Simulation summary

formula, space group, method, average volume per atom [A^3/atom]
rhombohedral NbIO6, R-3, HSE06, 12.6